First-principles data

Ru(Me-amd)2(CO)2 adsorbed on Ru(0001) precovered with 5.7 NH per nm², 1.59 nm² cell, Me-amd: N,N'-dimethylacetamidinate by rev-vdW-DF2 -> net Bader charge of the adsorbate -1.07 e, adsorption-induced work function change -0.33 eV, largest harmonic frequency of the adsorbed species 3086 cm^-1
adsorbed CH3N(CH2)CH3 on the Al/Cu-terminated (001) facet of the η2 phase of CuAl (lattice parameters a > c > b) by rev-vdW-DF2 -> net Bader charge of the adsorbate -0.83 e, work function change upon adsorption at one adsorbate per 1.23 nm² -0.61 eV, largest harmonic frequency of the adsorbed species 3015 cm^-1
Si/Ti-terminated Ti5Si3(0001) with adsorbed cyclo-CCHCHCHCH by rev-vdW-DF2 (remark: the program warned about an electronic state) -> net Bader charge of the adsorbate -1.20 e, work function change upon adsorption at one adsorbate per 1.44 nm² -0.37 eV, largest harmonic frequency of the adsorbed species 3147 cm^-1
H atom adsorbed on Ir(211) at a CH2CHCH2 precoverage of 1.8 nm⁻², surface cell area 1.09 nm² by rev-vdW-DF2 -> net Bader charge of the adsorbate -0.17 e, adsorption-induced work function change 0.15 eV, largest harmonic frequency of the adsorbed species 1391 cm^-1
HI on Al/Rh-terminated RhAl(110) with 4.9 preadsorbed I atoms/nm², surface cell area 1.01 nm² by rev-vdW-DF2 (remark: an adsorbed state may be short-lived) -> net Bader charge of the adsorbate -0.04 e, adsorption-induced work function change 0.03 eV, largest harmonic frequency of the adsorbed species 1994 cm^-1
SiHI2 adsorbed on Si-terminated NbSi2(10-12) precovered with 7.8 CH3O per nm², 1.53 nm² cell by rev-vdW-DF2 (remark: the surface itself rearranges; includes a transfer of charge that depends on the cell, and is probably overstated) -> net Bader charge of the adsorbate -0.68 e, adsorption-induced work function change 2.15 eV, largest harmonic frequency of the adsorbed species 1978 cm^-1
CH3 adsorbed on Rh(211) precovered with 7.5 CH3 per nm², 1.07 nm² cell by rev-vdW-DF2 -> net Bader charge of the adsorbate -0.14 e, adsorption-induced work function change 0.02 eV, largest harmonic frequency of the adsorbed species 3069 cm^-1
SiCl4(ads) on C54-TiSi2(111) (Si-term., 10.3 Cl/nm² preadsorbed), surface cell area 1.36 nm² by rev-vdW-DF2 (remark: the surface itself rearranges; the layer rearranges into a lower form than its reference; an adsorbed state may be short-lived; the layer has a lower arrangement that the search missed; may include a further rebuilding of the surface) -> net Bader charge of the adsorbate 0.00 e, adsorption-induced work function change -0.05 eV, largest harmonic frequency of the adsorbed species 593 cm^-1
Zr(C2H5)I3 adsorbed on Al-terminated D023-ZrAl3(110) by rev-vdW-DF2 -> net Bader charge of the adsorbate -1.29 e, work function change upon adsorption at one adsorbate per 1.47 nm² -0.07 eV, largest harmonic frequency of the adsorbed species 2997 cm^-1
SiH2Cl2 on AlN(0001) with the top Al atoms 75% OH- and 25% H2O-covered, 1.00 intact molecules per nm² by r²SCAN+rVV10 (remark: the slab has an unscreened polarization field; the surface is metastable, as it has a lower form; at best metastable, as a reacted form is lower in r2SCAN+rVV10; a bond of the surface opens) -> net Bader charge of the adsorbate 0.08 e, E_vac(after adsorption) − E_vac(before adsorption) 1.11 eV
CH2OH on (CH3)3CN/Mo(110) at a precoverage of 2.9 (CH3)3CN/nm², surface cell area 1.75 nm² by rev-vdW-DF2 -> net Bader charge of the adsorbate -0.54 e, adsorption-induced work function change -0.16 eV, largest harmonic frequency of the adsorbed species 3517 cm^-1
Ru(acac) adsorbed on Al/Ru-terminated RuAl(110), acac: acetylacetonate by rev-vdW-DF2 -> net Bader charge of the adsorbate -1.41 e, work function change upon adsorption at one adsorbate per 1.01 nm² -0.75 eV, largest harmonic frequency of the adsorbed species 3045 cm^-1
atomic Cl adsorbed on Al/Co-terminated CoAl(110) precovered with 5.5 P per nm², 0.91 nm² cell by rev-vdW-DF2 -> net Bader charge of the adsorbate -0.63 e, adsorption-induced work function change -0.09 eV, largest harmonic frequency of the adsorbed species 224 cm^-1
ZrCl4 adsorbate on a clean amorphous Al2O3 substrate, 0.90 intact molecules per nm² by r²SCAN+rVV10 (remark: one small patch, and a learned potential made the glass; at best metastable, as a reacted form is lower in r2SCAN+rVV10) -> net Bader charge of the adsorbate -0.23 e, E_vac(after adsorption) − E_vac(before adsorption) 0.50 eV
SiHCl3(ads) on CoSi2(111) (Si-term., 3.6 CO/nm² preadsorbed), surface cell area 1.12 nm² by rev-vdW-DF2 -> net Bader charge of the adsorbate 0.00 e, adsorption-induced work function change -0.48 eV, largest harmonic frequency of the adsorbed species 2239 cm^-1
CN adsorbed on Si-terminated IrSi(011) (axes b < a < c) precovered with 15.3 Si per nm², 1.57 nm² cell by rev-vdW-DF2 (remark: the layer is metastable) -> net Bader charge of the adsorbate -0.86 e, adsorption-induced work function change 0.37 eV, largest harmonic frequency of the adsorbed species 2161 cm^-1
Ni(EtCp)2 adsorbed on Ni/Si-terminated NiSi(111) precovered with 7.8 Ni per nm², surface cell area 1.54 nm² by rev-vdW-DF2 (remark: an adsorbate's ring lies on the surface, and has nearly left its metal) -> net Bader charge of the adsorbate -0.26 e, adsorption-induced work function change -0.93 eV, largest harmonic frequency of the adsorbed species 3141 cm^-1
Si3H8 adsorbed on Si-terminated tetragonal MoSi2(112) precovered with 4.0 PF3 per nm², surface cell area 1.24 nm² by rev-vdW-DF2 (remark: the surface itself rearranges; the layer rearranges into a lower form than its reference; an adsorbed state may be short-lived; the layer has a lower arrangement that the search missed; the search may have missed a lower arrangement of the layer) -> net Bader charge of the adsorbate 0.10 e, adsorption-induced work function change -0.47 eV, largest harmonic frequency of the adsorbed species 2199 cm^-1
SiH2SiH2 adsorbed on Ni-terminated δ-Ni2Si(100) (axes b < a < c) precovered with 13.4 Si per nm², 1.05 nm² cell by rev-vdW-DF2 (remark: the surface itself rearranges) -> net Bader charge of the adsorbate 0.13 e, adsorption-induced work function change -0.21 eV, largest harmonic frequency of the adsorbed species 2128 cm^-1
OC(O)CC(O)O adsorbed on Pt(111) by rev-vdW-DF2 -> net Bader charge of the adsorbate -0.90 e, work function change upon adsorption at one adsorbate per 1.29 nm² 1.10 eV, largest harmonic frequency of the adsorbed species 1657 cm^-1
chlorotrimethylsilane on the bare ZrN(100) surface, 0.73 intact molecules per nm² by r²SCAN+rVV10 (remark: the program warned about an electronic state; at best metastable, as a reacted form is lower in r2SCAN+rVV10) -> net Bader charge of the adsorbate -0.10 e, work function change upon adsorption -0.49 eV
atomic H adsorbate on the Si termination of Mo3Si(110) after preadsorption of C to an areal density of 11.1 atoms/nm², surface cell area 1.35 nm² by rev-vdW-DF2 (remark: the surface itself rearranges; the layer rearranges into a lower form than its reference; may include a further rebuilding of the surface) -> net Bader charge of the adsorbate -0.63 e, adsorption-induced work function change 0.07 eV, largest harmonic frequency of the adsorbed species 2051 cm^-1
NH adsorbed on Al/Cu-terminated θ-CuAl2(101) by rev-vdW-DF2 -> net Bader charge of the adsorbate -1.45 e, work function change upon adsorption at one adsorbate per 1.41 nm² -0.18 eV, largest harmonic frequency of the adsorbed species 3392 cm^-1
AlEt3 adsorbed on bare bixbyite Y2O3(111), 0.52 intact molecules per nm² by r²SCAN+rVV10 -> net Bader charge of the adsorbate -0.02 e, E_vac(after adsorption) − E_vac(before adsorption) 0.16 eV